DFT results

At the LDA level, SrPbTi₂O₆ (space group P4/mmm) ((001) biaxial strain, ε = +1%) shows a mean electron mass of 0.59 electron masses.
At the PBE level, GaBP₂ (space group P-4m2) shows a mean electron mass of 0.26 electron masses.
According to revPBE, La₂YScO₆ (space group Amm2) has a mean electron mass of 1.04 electron masses.
According to PBE, Cs6OI4 (space group R-3c) has a mean electron mass of 0.36 electron masses.
At the optB88-vdW level, La₂LuAlO₆ (space group C2/m) (-1.2% uniaxial deformation along [010]) shows a mean electron mass of 0.87 electron masses.
According to PBE, Mg2CrSO8 (space group Amm2) (remark: doubtful) has a mean electron mass of 2.95 electron masses.
At the PBEsol level, ScGa₃O₆ (space group Cm) ((001) biaxial strain, ε = +2%) shows a mean electron mass of 0.28 electron masses.
According to PBE, ScGaO₃ (space group R3c) (remark: doubtful) has a mean electron mass of 0.47 electron masses.
According to revPBE+D3(BJ), aktashite (Cu₆Hg₃As₄S₁₂) (+1% uniaxial deformation along [0001]) has a mean electron mass of 0.12 electron masses.
At the LDA level, CdMg₄O₅ (space group I-4m2) (biaxially strained by -2.4% in the (001) plane, cell otherwise fixed) shows a mean electron mass of 0.35 electron masses.
At the BLYP+D3(BJ) level, GaAlO₃ (space group Cm) (biaxially strained by +3% in the (100) plane, cell otherwise fixed) shows a mean electron mass of 0.30 electron masses.
According to PBE, YScAl2O6 (space group P-3m1) (on the lattice of YLuAl2O6) has a mean electron mass of 0.40 electron masses.
According to PBEsol, KBiO₂ (space group R-3m) has a mean electron mass of 0.34 electron masses.
According to PBE+D3(BJ), palladium thiophosphate (space group P-3m1) has a mean electron mass of 1.08 electron masses.
According to rev-vdW-DF2, spinel disodium molybdate (-0.5% uniaxial deformation along [001]) (remark: doubtful) has a mean electron mass of 4.47 electron masses.
At the LDA level, PbHgSe₂ (space group P3m1) (remark: doubtful) shows a mean electron mass of 0.28 electron masses.